First-principles data

r2SCAN + harmonic transition-state theory run on O vacancy near the a-Al2O3/ZnO(11-20) interface, 5.3 Å into the amorphous Al2O3 from interface 1, total charge 0, reaction: the O vacancy + H2 → 2 H on its cations (remark: one path at one site in one model; only H's modes are counted; no tunnelling; not checked against measurements) finished: kinetic isotope effect on the forward rate, hydrogen over deuterium (at 125 °C) = 3.2, kinetic isotope effect on the forward rate, hydrogen over deuterium (at 400 °C) = 2.5, kinetic isotope effect on the reverse rate, hydrogen over deuterium (at 125 °C) = 2.0, kinetic isotope effect on the reverse rate, hydrogen over deuterium (at 400 °C) = 1.6
r2SCAN+rVV10 + harmonic transition-state theory run on O dangling bond (backed by one Al and one H) near the interface of amorphous Al2O3 on monolayer WSe2, 0.9 Å into the amorphous Al2O3 from interface 2, total charge 0, reaction: O-H + H′2 → O-H′ + HH′ (remark: one path at one site in one model; an end point may not be fully relaxed; only H's modes are counted; no tunnelling; not checked against measurements) finished: kinetic isotope effect on the forward rate, hydrogen over deuterium (at 125 °C) = 4.1, kinetic isotope effect on the forward rate, hydrogen over deuterium (at 400 °C) = 3.0, kinetic isotope effect on the reverse rate, hydrogen over deuterium (at 125 °C) = 4.1, kinetic isotope effect on the reverse rate, hydrogen over deuterium (at 400 °C) = 3.0
r2SCAN + harmonic transition-state theory run on C dangling bond (three Si back bonds) near the interface of SiO2 with the polar faces of 4H-SiC, 0.8 Å into the 4H-SiC from interface 2, the C face, (000-1), of 4H-SiC against SiO2, total charge +1, reaction: among the atoms of C-H + H on an anion, a step that breaks O-H and forms C-H (remark: one path at one site in one model; a more direct path may be much lower; the reactants have a lower arrangement; only H's modes are counted; no tunnelling; the same calculation in HSE06 missed its lab check) finished: kinetic isotope effect on the forward rate, hydrogen over deuterium (at 125 °C) = 4.2, kinetic isotope effect on the forward rate, hydrogen over deuterium (at 400 °C) = 2.5
r2SCAN + harmonic transition-state theory run on N dangling bond back-bonded to two Si atoms near the nitrided SiO2/Si0.75Ge0.25(110) interface, with the Si0.75Ge0.25 strained to Si, 0.3 Å into the amorphous SiO2 from interface 2, total charge 0, reaction: N-H + H′2 → N-H′ + HH′ (remark: one path at one site in one model; only H's modes are counted; no tunnelling; the same calculation in HSE06 missed its lab check) finished: kinetic isotope effect on the forward rate, hydrogen over deuterium (at 125 °C) = 3.0, kinetic isotope effect on the forward rate, hydrogen over deuterium (at 400 °C) = 2.4, kinetic isotope effect on the reverse rate, hydrogen over deuterium (at 125 °C) = 3.0, kinetic isotope effect on the reverse rate, hydrogen over deuterium (at 400 °C) = 2.4